r²SCAN gives NbTa2 (P-3m1) a 5d-projected electron count per Ta site in the occupied bands of 4.0, a centroid of the occupied Ta 5d PDOS (E_F = 0) of -1.71 eV, a 4d-projected electron count per Nb site in the occupied bands of 4.4 and a centroid of the occupied Nb 4d PDOS (E_F = 0) of -1.66 eV.